compound & symmetry & method & absorption of a small sphere in water (400 to 700 nm) [μm²/μm³] & absorption of a small sphere in water (700 to 1350 nm) [μm²/μm³] \\
\hline
trigonal Ru3 Sc2 Zr1 & #164 & r²SCAN & 12 & 9.0 \\
rhombohedral Ag9 Ca1 Sr2 & #166 & r²SCAN & 52 & 2.7 \\
Zr2FeCo & P4/mmm & r²SCAN & 12 & 6.1 \\
tetragonal Pt1 Rh2 V1 & #123 & r²SCAN & 6.9 & 2.3 \\
monoclinic Cu2 Ga1 Pt8 & #12 & r²SCAN & 13 & 2.8 \\
AlB2-type CrB2 & #191 & r²SCAN & 15 & 5.0 \\
SmNiGe3 & Cmmm & r²SCAN & 14 & 4.4 \\
tetragonal Au3 Yb5 & #140 & r²SCAN & 24 & 4.8 \\
orthorhombic Ag3 Sc2 Y3 & #71 & r²SCAN & 29 & 7.3 \\
tetragonal Pd3 Rh1 & #139 & r²SCAN & 11 & 2.6 \\
orthorhombic Ga4 Ir1 Y1 & #63 & r²SCAN & 13 & 4.5 \\
CaNiCuGa & R3m & r²SCAN & 28 & 5.4 \\